Relaxed structures from a DFT study of interstitial In near the interface of amorphous HfO2 on amorphous InGaZn4O7

They can include metastable forms and reference structures, such as a clean host or a free molecule. Learned potentials proposed many of the starting structures, and made any amorphous part.

A periodic cell (Ga11Hf40In12O157Zn44, charge +1), relaxed in r2SCAN:
264
Lattice="11 0 0 0 11 0 0 0 26.5684" pbc="T T T"
O 4.326 8.62 0.264
O 10.957 7.117 0.538
O 2.938 6.486 0.698
O 9.708 9.485 0.825
In 1.403 2.49 0.852
O 6.71 8.953 0.973
Zn 0.173 10.749 1.036
Zn 7.304 7.101 1.069
O 6.16 5.524 1.278
Zn 5.904 1.789 1.454
O 1.293 4.457 1.489
Zn 2.802 8.318 1.551
In 7.976 10.472 1.564
O 5.139 10.988 1.568
O 1.792 9.899 1.667
O 10.838 1.524 2.017
Zn 4.419 5.984 1.972
Zn 10.185 7.927 2.146
Zn 3.285 0.034 2.156
O 7.785 1.399 2.291
O 2.586 1.827 2.478
O 5.42 3.212 2.643
O 8.909 4.074 2.61
Zn 6.938 4.358 2.631
Zn 5.487 9.117 2.559
O 8.439 7.212 2.704
Ga 9.287 2.307 2.757
O 4.23 7.738 2.933
Zn 1.466 5.133 3.237
O 3.446 5.353 3.602
O 0.126 6.495 3.619
O 7.045 9.941 3.598
Zn 0.96 1.776 3.735
In 3.701 3.172 3.727
O 10.246 9.146 3.879
In 9.086 5.658 4.035
O 4 10.515 3.995
Zn 8.202 8.601 4.311
Zn 5.783 0.225 4.367
O 1.691 3.47 4.45
O 9.934 1.807 4.494
O 7.13 4.823 4.578
Ga 3.612 6.955 4.63
O 2.196 8.301 4.635
Ga 0.394 7.94 4.738
Zn 10.107 10.875 4.743
O 4.991 1.981 5.005
O 1.237 0.232 5.143
Ga 2.739 10.003 5.151
Zn 6.341 3.294 5.316
O 8.345 7.159 5.538
O 5.067 7.323 5.706
O 10.064 4.89 5.788
Zn 1.05 4.611 5.93
Zn 6.555 6.114 5.975
Zn 9.518 3.02 6.052
O 2.414 6.014 6.231
O 8.999 10.332 6.237
O 6.022 10.839 6.409
O 7.74 2.301 6.626
O 0.147 7.888 6.56
Zn 5.416 8.972 6.616
Ga 1.122 1.265 6.708
O 5.208 4.376 6.734
Zn 4.65 1.331 6.765
O 3.397 9.491 6.846
Ga 7.717 0.425 6.905
O 0.389 2.914 6.935
In 9.478 6.509 7.206
O 2.828 1.121 7.391
Zn 2.068 7.664 7.388
Zn 3.662 5.196 7.548
Zn 10.343 9.476 7.49
O 7.554 5.564 7.707
O 0.11 0.246 7.872
In 6.467 3.626 8.221
O 6.389 8.343 8.24
Ga 2.862 10.498 8.436
O 5.139 1.974 8.552
O 10.617 5.437 8.645
Zn 0.493 3.722 8.741
O 9.518 8.175 8.736
O 7.752 0.153 8.823
O 3.416 6.863 8.807
O 1.662 9.101 8.753
O 2.451 4.15 8.955
Zn 3.325 2.433 9.338
Zn 4.602 8.319 9.288
In 6.663 6.404 9.355
Zn 5.894 0.491 9.497
Ga 0.437 0.707 9.642
O 7.893 3.228 9.59
In 7.904 9.126 9.597
O 4.351 10.219 9.588
Zn 8.797 1.596 9.702
O 5.372 4.823 9.822
O 2.238 0.709 9.901
O 10.685 2.341 9.906
Ga 10.208 6.058 10.288
In 2.631 5.746 10.435
O 10.419 10.449 10.529
In 0.798 8.924 10.581
O 8.404 6.441 10.714
O 5.966 7.861 10.661
O 0.715 6.922 10.931
Zn 8.314 4.413 11.016
O 3.843 2.355 11.266
O 6.037 0.523 11.463
Zn 5.116 3.885 11.484
In 3.746 0.13 11.612
O 10.177 4.637 11.574
O 8.746 1.433 11.72
O 8.08 9.27 11.679
Zn 10.373 2.717 11.923
O 1.951 4.675 12.106
O 3.668 6.71 12.085
O 1.934 9.889 12.063
O 7.046 3.775 12.241
Zn 9.427 10.664 12.208
Ga 7.026 1.91 12.258
Ga 5.252 7.567 12.288
Zn 2.335 2.775 12.415
Zn 8.307 7.474 12.52
O 4.641 9.283 12.75
Zn 6.515 10.061 12.727
Zn 2.756 8.376 12.934
O 0.689 1.911 13.034
Zn 0.367 5.682 12.976
O 4.832 4.123 13.414
O 6.503 6.89 13.442
Zn 3.198 5.212 13.575
O 3.546 0.646 13.675
O 9.73 6.941 13.694
Zn 1.454 0.109 13.804
O 1.537 7.231 13.83
Zn 6.543 4.857 13.896
O 10.035 10.04 13.895
O 6.351 1.744 13.95
Zn 0.055 8.415 14.263
O 2.684 3.08 14.387
O 7.158 9.376 14.387
O 10.783 4.602 14.59
In 8.461 2.216 14.736
Hf 4.553 2.326 14.738
Zn 4.049 10.165 14.945
O 1.965 9.526 15.041
Hf 0.769 2.838 15.128
O 7.528 5.586 15.432
O 3.083 5.755 15.375
Hf 6.582 7.636 15.515
O 4.414 8.299 15.547
Hf 8.8 9.891 15.494
O 0.95 0.879 15.569
Hf 9.608 5.911 15.579
Hf 2.34 7.571 15.87
O 4.855 0.73 16.079
O 4.968 3.764 16.149
O 8.599 7.876 16.063
O 0.306 7.127 16.157
O 8.037 0.546 16.334
O 7.66 3.204 16.452
O 10.478 9.538 16.532
O 10.414 2.837 16.676
O 1.829 3.508 16.784
O 5.675 6.564 16.978
O 6.357 9.207 16.998
Hf 3.374 4.74 17.099
Hf 1.236 10.566 17.114
Hf 6.552 4.697 17.432
O 2.618 9.053 17.447
Hf 6.103 0.161 17.525
O 9.623 5.835 17.662
O 3.092 6.656 17.729
Hf 8.843 2.201 17.793
Hf 10.297 7.862 17.848
Hf 4.572 8.191 17.868
O 2.097 1.025 18.126
O 10.421 0.848 18.253
Hf 0.878 2.542 18.406
O 4.854 4.425 18.544
O 4.779 10.118 18.65
O 7.7 0.672 18.842
O 8.697 8.754 18.772
O 0.213 9.527 18.831
O 7.543 3.462 18.893
O 7.363 6.064 18.958
O 5.261 1.659 19.217
O 10.03 3.29 19.166
O 2.257 4.11 19.181
O 0.554 7.11 19.349
Hf 8.93 4.992 19.621
Hf 9.479 10.615 19.635
O 5.451 7.726 19.72
Hf 4.154 3.325 20.092
Hf 7.539 7.821 20.194
Hf 4.364 0.03 20.368
Hf 1.66 5.711 20.382
O 2.423 10.412 20.428
O 0.883 2.127 20.495
Hf 1.152 8.866 20.49
Hf 7.126 2.022 20.598
O 9.058 1.319 20.8
O 10.778 4.947 20.845
O 2.686 7.548 20.808
O 8.843 6.578 21.018
O 8.495 9.502 21.143
O 3.452 1.679 21.174
O 5.775 3.487 21.164
O 3.564 5.09 21.216
O 10.919 10.446 21.174
O 6.205 0.314 21.253
O 8.346 3.867 21.296
Hf 10.242 2.846 21.471
Hf 4.646 7.398 21.609
Hf 1.661 0.777 21.82
O 4.541 9.507 21.83
O 10.996 7.987 22.068
O 6.632 8.137 22.149
O 1.387 5.901 22.447
O 5.811 5.917 22.585
Hf 10.098 6.008 22.636
O 10.935 1.379 22.835
O 7.298 2.139 22.778
Hf 9.75 9.737 22.796
Hf 6.721 4.088 22.937
O 1.772 9.705 22.933
Hf 6.246 10.111 22.865
O 1.874 3.339 23.007
O 10.345 3.976 23.238
Hf 3.12 4.758 23.218
O 3.61 7.218 23.37
Hf 1.594 7.719 23.458
O 8.261 5.476 23.572
O 8.922 8.035 23.643
O 8.139 10.685 23.585
O 4.707 3.53 23.726
O 2.376 1.024 23.778
Hf 7.033 7.1 24.035
O 5.573 0.481 24.271
Hf 0.579 2.535 24.444
O 0.011 6.709 24.532
O 5.843 8.798 24.582
O 10.776 9.633 24.64
Hf 7.733 1.43 24.667
Hf 4.032 1.943 24.885
O 2.522 5.686 24.937
Hf 1.831 10.449 24.948
O 9.549 2.002 24.988
O 7.269 3.539 24.984
Zn 9.176 4.06 24.974
O 5.592 6.091 25.233
O 2.192 8.447 25.266
Hf 3.94 7.202 25.512
O 2.399 2.922 25.638
Hf 9.865 8.084 25.634
O 3.578 0.059 25.847
O 10.977 4.065 25.802
O 8.131 7.143 25.872
O 0.801 0.856 26.033
Zn 5.928 4.38 26.199
Hf 5.451 10.178 26.162
O 7.219 0.325 26.313
O 5.164 2.574 26.386
Hf 1.115 5.631 26.425

A periodic cell (Ga11Hf40In12O157Zn44, charge +3), relaxed in HSE06:
264
Lattice="11 0 0 0 11 0 0 0 26.5684" pbc="T T T"
O 4.392 8.582 0.203
O 10.966 7.077 0.513
O 2.979 6.462 0.657
O 9.748 9.461 0.833
In 1.453 2.487 0.858
O 6.753 8.937 0.971
Zn 0.205 10.742 1.047
Zn 7.33 7.077 1.056
O 6.182 5.506 1.273
Zn 5.921 1.775 1.444
O 1.337 4.45 1.479
Zn 2.863 8.317 1.489
In 8.009 10.457 1.536
O 5.175 10.966 1.527
O 1.859 9.905 1.594
O 10.873 1.534 2.025
Zn 4.438 5.981 1.972
Zn 10.185 7.88 2.141
Zn 3.329 0.043 2.157
O 7.829 1.379 2.225
O 2.62 1.831 2.477
O 5.402 3.195 2.614
O 8.899 4.057 2.649
Zn 5.526 9.132 2.555
Ga 9.301 2.296 2.749
Zn 6.92 4.334 2.666
O 8.447 7.183 2.731
O 4.252 7.752 2.918
Zn 1.488 5.134 3.227
O 3.468 5.369 3.621
O 0.127 6.487 3.62
O 7.068 9.942 3.609
Zn 0.984 1.771 3.724
In 3.724 3.172 3.732
O 10.225 9.139 3.929
O 4.024 10.528 4.006
In 9.07 5.636 4.057
Zn 8.188 8.551 4.314
Zn 5.802 0.205 4.424
O 1.713 3.468 4.447
O 9.896 1.793 4.506
O 7.122 4.803 4.611
Ga 3.64 6.991 4.615
Ga 0.4 7.93 4.733
O 2.203 8.308 4.666
Zn 10.038 10.87 4.784
O 5.018 2.017 5.043
O 1.272 0.259 5.121
Ga 2.751 10.015 5.147
Zn 6.339 3.328 5.467
O 8.26 7.122 5.604
O 5.051 7.364 5.748
O 10.055 4.895 5.798
Zn 1.059 4.612 5.924
Zn 6.503 6.088 6.012
Zn 9.525 3.019 6.052
O 2.406 6.011 6.263
O 8.939 10.372 6.31
O 0.108 7.845 6.543
O 6.027 10.865 6.476
Ga 1.137 1.288 6.668
Zn 5.379 8.985 6.729
Zn 4.641 1.332 6.786
O 7.761 2.39 6.84
O 5.27 4.471 6.824
O 0.39 2.919 6.937
O 3.377 9.566 6.869
Ga 7.699 0.5 6.99
In 9.441 6.475 7.214
O 2.815 1.177 7.44
Zn 2.022 7.64 7.396
Zn 10.338 9.431 7.443
Zn 3.664 5.25 7.585
O 0.111 0.218 7.762
O 7.583 5.491 7.964
In 6.428 3.696 8.411
O 6.335 8.401 8.424
Ga 2.748 10.5 8.445
O 5.121 2.044 8.559
Zn 0.433 3.754 8.724
O 10.541 5.447 8.681
O 9.473 8.133 8.72
O 1.571 9.082 8.732
O 7.686 0.286 8.906
O 2.382 4.189 8.949
O 3.356 6.924 8.87
Zn 3.166 2.403 9.211
Zn 5.774 0.535 9.544
Ga 0.243 0.71 9.521
In 6.666 6.506 9.511
Zn 4.546 8.344 9.488
In 7.984 9.261 9.524
O 4.215 10.258 9.656
O 10.451 2.337 9.807
O 5.282 4.946 9.799
O 2.028 0.696 9.859
Zn 8.573 1.738 9.918
Ga 10.079 6.061 10.306
In 2.551 5.791 10.424
O 10.291 10.419 10.422
O 7.232 3.109 10.48
In 0.719 8.945 10.557
O 8.316 6.427 10.892
O 5.831 7.816 10.891
O 0.589 6.95 10.969
O 3.652 2.322 11.143
Zn 4.937 3.792 11.242
O 5.939 0.587 11.48
O 10.15 4.611 11.527
In 3.582 0.177 11.576
Zn 8.206 4.603 11.632
O 8.015 9.322 11.564
Zn 10.371 2.726 11.845
O 8.763 1.433 11.947
O 1.929 4.667 12.044
O 1.844 9.912 12.039
O 3.548 6.749 12.148
Ga 6.994 2.034 12.197
Zn 9.383 10.61 12.174
Zn 2.249 2.765 12.419
Ga 5.145 7.537 12.527
Zn 6.429 10.099 12.644
Zn 8.216 7.705 12.726
Zn 0.367 5.744 12.883
Zn 2.655 8.42 12.908
O 4.578 9.273 13.028
O 0.583 1.954 13.086
O 4.838 3.992 13.131
O 7.591 3.704 13.16
Zn 3.187 5.17 13.509
O 3.424 0.768 13.568
O 9.561 6.754 13.72
O 6.244 6.842 13.832
O 10.176 9.989 13.8
O 6.32 1.606 13.894
O 1.445 7.368 13.882
Zn 1.078 10.988 13.873
O 7.436 9.195 14.064
Zn 6.171 4.905 14.236
Zn 10.773 8.197 14.326
O 2.632 3.195 14.423
O 0.011 4.7 14.474
Hf 4.478 2.256 14.588
In 7.898 2.635 14.941
Zn 3.921 10.241 14.971
Hf 0.713 2.888 15.077
O 2.015 9.631 15.21
O 3.119 5.873 15.278
Hf 8.785 9.992 15.452
O 0.814 0.957 15.624
Hf 9.579 5.619 15.613
O 7.573 4.95 15.706
Hf 6.541 7.959 15.651
O 8.799 0.898 15.763
O 4.937 3.918 15.845
Hf 2.204 7.58 15.891
O 4.5 8.523 15.95
O 4.644 0.814 16.012
O 9.674 3.319 16.001
O 8.55 7.677 16.071
O 0.28 7.005 16.166
O 10.426 9.449 16.439
O 6.922 9.865 16.487
O 6.93 2.352 16.78
O 1.594 3.514 16.821
Hf 3.301 4.643 16.885
O 5.81 6.714 17.093
Hf 1.177 10.555 17.105
Hf 6.047 0.52 17.442
Hf 8.965 2.129 17.618
Hf 6.543 4.746 17.559
O 2.406 8.88 17.612
O 9.615 5.794 17.673
O 3.037 6.477 17.688
Hf 10.193 7.803 17.77
Hf 4.354 8.058 18.011
O 2.232 0.92 18.078
O 10.555 0.876 18.106
O 4.767 4.294 18.367
O 4.923 10.06 18.477
O 7.859 0.624 18.642
Hf 1.065 2.418 18.586
O 8.62 8.692 18.735
O 10.224 3.316 18.764
O 7.747 3.469 18.754
O 0.107 9.491 18.774
O 7.369 5.947 19.06
O 5.338 1.63 19.157
O 2.319 3.996 19.214
O 0.517 7.044 19.321
Hf 9.087 4.921 19.539
Hf 9.466 10.553 19.598
O 5.489 7.695 19.728
Hf 4.192 3.296 20.08
Hf 7.584 7.745 20.209
Hf 4.438 10.946 20.245
Hf 1.709 5.667 20.312
Hf 1.169 8.8 20.363
O 2.491 10.321 20.38
Hf 7.224 2.014 20.539
O 0.911 2.042 20.554
O 2.777 7.501 20.613
O 9.143 1.299 20.696
O 10.861 4.79 20.81
O 8.968 6.525 20.955
O 6.286 0.284 21.14
O 3.506 1.603 21.065
O 5.88 3.499 21.054
O 8.595 9.465 21.093
O -0.001 10.405 21.118
O 8.473 3.772 21.19
O 3.59 5.016 21.183
Hf 10.296 2.776 21.563
Hf 4.684 7.418 21.608
Hf 1.74 0.646 21.84
O 4.602 9.517 21.777
O 0.064 7.986 22.031
O 6.69 8.143 22.112
O 1.427 5.913 22.366
O 5.842 5.926 22.537
Hf 10.142 5.967 22.586
O 7.353 2.141 22.702
Hf 9.84 9.732 22.774
Hf 6.31 10.13 22.816
O 10.991 1.28 22.862
Hf 6.727 4.083 22.897
O 1.832 9.706 22.949
O 1.869 3.321 23.008
O 10.366 3.948 23.247
Hf 3.114 4.736 23.184
O 3.605 7.215 23.325
O 8.286 5.468 23.482
Hf 1.591 7.71 23.463
O 8.203 10.701 23.5
O 8.964 8.049 23.626
O 4.73 3.518 23.654
O 2.434 1.007 23.769
Hf 7.088 7.098 24.01
O 5.644 0.492 24.215
Hf 0.634 2.48 24.471
O 0.024 6.681 24.491
O 5.915 8.81 24.516
Hf 7.768 1.414 24.627
O 10.846 9.585 24.618
Hf 4.094 1.929 24.867
O 7.308 3.53 24.914
O 2.526 5.678 24.893
O 9.584 1.981 24.964
Zn 9.22 4.023 24.963
Hf 1.901 10.432 24.966
O 5.63 6.08 25.183
O 2.228 8.423 25.259
Hf 3.966 7.166 25.476
O 2.458 2.888 25.641
Hf 9.895 8.063 25.615
O 3.662 0.043 25.8
O 0.031 4.024 25.798
O 8.163 7.118 25.847
O 0.853 0.843 26.027
Hf 5.519 10.145 26.133
O 7.291 0.269 26.249
Zn 5.99 4.381 26.18
O 5.25 2.558 26.337
Hf 1.147 5.607 26.415

A periodic cell (Ga11Hf40In12O157Zn44, charge +3), relaxed in HSE06:
264
Lattice="11 0 0 0 11 0 0 0 26.5684" pbc="T T T"
O 4.404 8.566 0.152
O 2.955 6.422 0.633
O 10.941 7.149 0.599
In 1.452 2.58 0.84
O 9.702 9.54 0.903
O 6.722 8.997 1.016
Zn 0.125 10.842 1.092
Zn 7.327 7.147 1.155
O 1.898 9.999 1.196
O 6.16 5.591 1.305
Zn 2.856 8.357 1.43
Zn 5.88 1.837 1.47
O 1.216 4.507 1.465
O 5.166 0.018 1.553
In 7.961 10.527 1.62
O 10.838 1.615 2.017
Zn 4.41 6.021 1.997
Zn 3.29 0.093 2.098
Zn 10.14 7.934 2.227
O 7.791 1.47 2.258
O 2.603 1.889 2.434
O 5.364 3.302 2.58
Zn 5.498 9.157 2.623
O 8.873 4.154 2.679
Zn 6.903 4.412 2.704
Ga 9.273 2.395 2.764
O 8.401 7.276 2.814
O 4.173 7.812 2.871
Zn 1.438 5.195 3.209
O 3.415 5.428 3.605
O 7.029 9.998 3.613
Zn 0.956 1.877 3.701
In 3.701 3.237 3.72
O 0.081 6.518 3.667
O 10.252 9.196 3.914
O 3.95 10.578 3.951
In 9.018 5.725 4.134
Zn 5.734 0.284 4.37
O 1.699 3.541 4.42
O 9.923 1.899 4.493
O 2.148 8.374 4.548
Zn 8.2 8.72 4.483
O 7.072 4.905 4.619
Ga 3.559 7.045 4.613
Zn 10.126 10.97 4.713
Ga 0.374 7.962 4.775
O 4.986 2.102 5.009
O 1.258 0.333 5.058
Ga 2.705 10.047 5.129
Zn 6.335 3.394 5.475
O 8.252 7.209 5.687
O 5.018 7.413 5.669
Zn 1.016 4.696 5.893
O 10.022 4.978 5.863
Zn 9.534 3.084 6.085
Zn 6.492 6.177 6.059
O 8.875 10.418 6.085
O 2.364 6.107 6.216
O 5.978 10.885 6.363
Ga 1.168 1.371 6.614
O 0.064 7.934 6.573
Zn 4.642 1.343 6.742
O 7.737 2.442 6.716
Zn 5.346 9.015 6.691
O 3.262 9.527 6.838
Ga 7.665 0.533 6.894
O 0.43 3 6.905
O 5.349 4.54 6.882
In 9.441 6.569 7.321
Zn 10.164 9.571 7.332
O 2.829 1.158 7.379
Zn 3.683 5.307 7.442
Zn 1.956 7.661 7.521
O 0.138 0.274 7.683
O 7.63 5.513 8.007
O 6.333 8.356 8.299
In 6.574 3.665 8.401
Ga 2.611 10.473 8.404
O 5.217 2.05 8.481
O 7.699 0.282 8.701
Zn 0.605 3.893 8.693
O 10.664 5.588 8.74
O 9.382 8.392 8.72
O 3.457 6.89 8.801
O 1.466 9.072 8.836
O 2.573 4.155 8.85
Zn 3.301 2.371 9.167
Zn 4.598 8.36 9.345
Ga 0.215 0.929 9.408
Zn 5.729 0.506 9.489
O 4.163 10.257 9.52
In 6.7 6.458 9.579
In 7.695 9.345 9.719
O 2.017 0.781 9.8
O 10.638 2.594 9.777
O 5.308 4.915 10.043
In 10.924 8.927 10.247
Zn 8.177 1.353 10.404
O 7.312 3.132 10.418
In 3.255 5.509 10.388
O 10.114 10.864 10.358
Ga 10.22 5.906 10.459
O 5.975 7.985 10.773
O 8.377 6.123 10.878
O 3.997 2.144 11.033
O 6.843 10.947 10.992
O 0.409 7.128 11.132
Zn 5.494 3.37 11.332
O 8.885 8.874 11.436
In 3.3 10.935 11.403
Zn 8.328 4.29 11.646
Zn 10.61 2.616 11.72
O 10.32 4.557 11.739
O 1.589 9.761 11.893
O 2.209 4.615 12.003
O 3.622 6.856 12.053
Zn 2.515 2.657 12.23
Zn 1.974 7.908 12.179
Zn 9.428 10.597 12.185
O 8.975 1.552 12.288
Ga 5.096 7.882 12.432
Zn 8.313 7.393 12.487
O 4.687 9.69 12.556
Zn 6.37 10.722 12.824
O 0.843 1.848 12.942
Zn 0.565 5.369 13.035
O 5.087 3.992 13.238
O 3.434 0.844 13.309
O 6.502 6.973 13.272
O 8.103 4.09 13.605
Zn 3.381 5.082 13.592
Zn 1.115 10.87 13.584
O 6.434 1.558 13.654
Ga 8.141 2.245 13.824
O 1.338 7.046 13.816
O 10.252 9.942 13.816
Zn 6.43 5.096 13.987
O 9.307 6.794 14.102
O 7.287 9.576 14.145
O 2.795 3.177 14.229
Zn 10.748 8.084 14.33
Hf 4.606 2.134 14.382
Zn 3.974 10.081 14.433
O 10.832 4.298 14.647
O 4.491 8.061 14.667
Hf 1.03 2.692 14.942
O 2.102 9.6 14.886
O 9.165 1.535 15.198
Hf 6.585 7.887 15.216
Hf 8.835 10.422 15.253
Hf 9.158 5.204 15.384
O 0.981 0.808 15.513
O 3.041 5.649 15.469
Hf 2.567 7.604 15.451
O 4.617 0.47 15.634
O 7.127 5.942 15.668
O 4.642 3.116 16.249
O 0.618 7.915 16.24
O 8.246 8.64 16.309
O 8.021 3.743 16.35
O 7.503 0.32 16.595
O 10.264 9.962 16.554
O 1.779 3.263 16.764
Hf 1.287 10.229 16.754
O 5.779 8.543 16.921
O 9.691 6.077 17.138
Hf 3.421 4.616 17.246
O 5.061 6.108 17.194
O 2.913 8.721 17.218
In 4.053 1.34 17.34
Hf 8.618 2.027 17.372
Hf 10.078 8.046 17.502
Hf 6.635 4.765 17.646
O 2.119 0.744 17.903
Hf 6.967 9.901 17.866
O 10.174 3.496 17.992
O 10.276 1.033 18.212
Hf 4.411 7.729 18.221
O 2.836 6.232 18.378
Hf 0.878 2.401 18.485
O 7.326 2.952 18.595
O 4.939 4.164 18.639
O 0.214 9.421 18.719
O 8.454 8.806 18.815
O 5.162 9.875 18.843
O 7.717 5.865 18.897
O 7.794 0.442 19.062
O 2.474 3.751 19.117
O 4.823 1.552 19.177
Hf 9.649 5.099 19.24
O 0.211 6.867 19.338
Hf 9.616 10.705 19.704
O 5.683 7.447 19.858
Hf 1.865 5.63 20.097
Hf 4.205 3.215 20.274
O 0.257 4.387 20.32
O 0.872 1.824 20.432
Hf 1.127 8.74 20.395
Hf 4.441 10.911 20.421
O 8.865 3.678 20.545
Hf 7.748 7.675 20.453
O 2.502 10.255 20.458
Hf 7.421 2.074 20.561
O 2.8 7.538 20.649
O 9.239 1.212 20.969
O 9.116 6.391 21.03
O 5.964 3.457 21.162
O 8.761 9.371 21.161
O 0.098 10.363 21.162
O 6.243 0.459 21.303
O 3.477 4.935 21.285
O 3.517 1.541 21.371
Hf 10.433 2.833 21.556
Hf 4.733 7.422 21.691
Hf 1.741 0.621 21.94
O 4.671 9.471 21.887
O 0.091 8.06 22.134
O 6.776 8.177 22.199
O 1.287 5.906 22.329
O 5.903 5.974 22.529
O 7.637 2.453 22.733
O 1.546 3.136 22.796
Hf 10.068 6.15 22.814
O 10.921 1.131 22.945
Hf 9.935 9.867 22.852
Hf 6.354 10.192 22.876
Hf 6.482 4.107 23.084
O 10.247 4.114 23.111
O 1.861 9.728 23.113
Hf 2.743 4.596 23.175
O 3.637 7.256 23.378
Hf 1.644 7.71 23.501
O 8.224 10.765 23.518
O 4.533 3.547 23.631
O 8.21 5.48 23.639
O 9.023 8.044 23.687
O 2.333 1.018 23.929
Hf 7.103 7.156 24.122
O 5.692 0.629 24.206
Hf 0.548 2.37 24.532
Hf 7.763 1.472 24.645
O 0.035 6.763 24.614
O 5.997 8.901 24.559
O 2.419 5.719 24.824
O 10.812 9.689 24.753
Hf 4.046 1.93 24.898
Zn 9.152 4.072 24.899
O 9.563 2.053 25.042
O 7.181 3.499 25.032
O 5.634 6.054 25.175
Hf 1.902 10.4 25.166
O 2.19 8.368 25.335
O 2.39 3.019 25.527
Hf 3.943 7.106 25.496
O 10.991 4.097 25.699
Hf 9.886 8.161 25.728
O 3.718 0.068 25.817
O 8.145 7.22 25.934
O 0.835 0.936 26.096
Hf 5.552 10.161 26.191
O 7.296 0.33 26.28
Zn 5.935 4.398 26.313
O 5.08 2.627 26.41
Hf 1.069 5.672 26.398
